Computed values

We ran r²SCAN ΔSCF on r²SCAN+rVV10 geometries on a surface O atom (bonded to H and Zn, and to Zn of the adsorbate; 0.6 Å above the adsorbate-free surface's top heavy atom) beside the adsorbed product of the step O-ZnEt* + O3 → O-Zn(OOOEt)* (earlier: ZnEt2 binds at O-H and loses Et as C2H6) on hydroxylated wurtzite ZnO(0001) (5.6 bridging OH/nm²) (adsorption density 0.92 nm⁻²) (remark: its lab check passed, but had no case like this; the slab has an unscreened polarization field; the product may have lower forms) and found that its final-state contribution to the O 1s core-level shift relative to the substrate peak is 1.17 eV. When an O atom (bonded to 3 Si at 1.80 to 1.86 Å; 4.7 Å from the defect's centre; 4.7 Å into the amorphous SiO2 from the interface) at an O vacancy (charge +2; 4.6 Å into the amorphous SiO2 from the interface) in a stack of interface model of orthorhombic Hf$_{0.5}$Zr$_{0.5}$O$_{2}$(100) on a-SiO$_{2}$ is calculated with PBEsol ΔSCF on HSE06 geometries (remark: atoms' shifts narrowly missed their lab check; one small model of the interface; the alloy is an ordered stand-in; atoms move off their sites; includes this model's interface dipole), the O 1s ΔBE, final-state part (ref. mean line inside defect-free o-Hf$_{0.5}$Zr$_{0.5}$O$_{2}$) is 1.10 eV. When a vacant Si site (VSi) in quartz (SiO$_{2}$) (space group P3$_{2}$21) (charge -4, atom: O with 1 Si at 1.54 Å, 1.7 Å from the defect) is calculated with r²SCAN ΔSCF (remark: such values missed their lab check), the screening contribution to the O 1s binding-energy shift with respect to the pristine crystal is -0.57 eV. We ran PBEsol ΔSCF on HSE06 geometries on an O atom (bonded to 3 Si at 1.82 to 1.86 Å; 4.2 Å from the defect's centre; 1.0 Å into the amorphous SiO2 from the interface at the Si face (0001) of 4H-SiC) at an O vacancy (charge +2; 3.0 Å into the amorphous SiO2 from the interface at the Si face (0001) of 4H-SiC) in a stack of nitrided SiO2 on the polar faces of 4H-SiC (remark: atoms' shifts narrowly missed their lab check; one small model of the interface) and found that its ΔBE(O 1s), final-state component, w.r.t. avg. BE inside defect-free a-SiO$_{2}$ is -1.22 eV. We ran PBEsol ΔSCF on HSE06 geometries on an O atom (bonded to 1 H at 0.96 Å, 1 Si at 1.67 Å and 1 Hf at 2.23 Å; bonded to the added H; 1.6 Å into the amorphous SiO2 from the interface) at interstitial H (charge +1; 2.1 Å into the amorphous SiO2 from the interface) in a stack of amorphous HfO2 on amorphous SiO2 (remark: atoms' shifts narrowly missed their lab check; one small model of the interface; includes this model's interface dipole) and found that its ΔBE(O 1s), final-state component, w.r.t. avg. BE inside defect-free a-HfO$_{2}$ is 1.59 eV. When an O atom (bonded to 1 Si at 1.61 Å and 1 Al at 1.72 Å with an angle of 122°; 4.0 Å from the defect's centre; 0.8 Å into the amorphous SiO2 from the interface) at interstitial H (charge -1; 0.3 Å into the amorphous SiO2 from the interface) in a stack of amorphous Al$_{2}$O$_{3}$ on an amorphous SiO$_{2}$ substrate is calculated with PBEsol ΔSCF on HSE06 geometries (remark: atoms' shifts narrowly missed their lab check; one small model of the interface; includes a wider rearrangement of the stack; atoms move off their sites), the final-state contribution to the O 1s core-level shift relative to the same atom without the defect is 0.00 eV. We ran PBEsol ΔSCF on HSE06+D3(BJ) geometries on an O atom (bonded to 2 Hf at 1.99 to 2.02 Å with an angle of 153°; 1.7 Å from the defect's centre; 2.4 Å into the amorphous HfO2 from the interface) at an O vacancy (charge +2; 2.1 Å into the amorphous HfO2 from the interface) in a stack of amorphous HfO$_{2}$ on single-layer MoS$_{2}$ (remark: atoms' shifts narrowly missed their lab check; one small model of the interface) and found that its ΔBE(O 1s), final-state component, w.r.t. avg. BE inside defect-free a-HfO$_{2}$ is -0.17 eV. We ran PBEsol ΔSCF on HSE06 geometries on an O atom (bonded to 1 H at 0.99 Å, 1 Ga at 1.88 Å and 1 In at 2.23 Å; bonded to the added H; 3.8 Å into the amorphous InGaZnO4 from the interface) at interstitial H (charge +1; 4.7 Å into the amorphous InGaZnO4 from the interface) in a stack of amorphous Al$_{2}$O$_{3}$ on an amorphous InGaZnO$_{4}$ substrate (remark: atoms' shifts narrowly missed their lab check; one small model of the interface; includes a wider rearrangement of the stack) and found that its final-state contribution to the O 1s core-level shift relative to the same atom without the defect is 0.67 eV.